Simulation summary

crystal, space group, system, theory, remark, calculated band gap [eV]
Mn2CoO6, P-31m, -, HSE06+D3(BJ), doubtful, 2.56
ordered NiGe0.25Si0.75, Pmn2_1, "(010) surface plane, film thickness 10.4 Å", hybrid DFT (HSE06), -, 0.00
LaAl2SnSi, Cmcm, -, HSE12s+SOC, -, 0.00
InGa2As2Sb, I-4m2, "(100) surface plane, film thickness 8.4 Å", HSE12, -, 1.46
RhCu5, C2/m, "(010) surface plane, film thickness 5.4 Å", hybrid DFT (HSE06), -, 0.00
Nb2TiMoC4, I-4m2, -, hybrid DFT (HSE06), -, 0.00
CsCoF3, P6_3/mmc, "(11-20) surface plane, film thickness 9.3 Å", r²SCAN+rVV10, -, 0.54
SrSiV2O8, P-3, "(10-10) surface, 9.2 Å film", hybrid DFT (HSE06), -, 4.58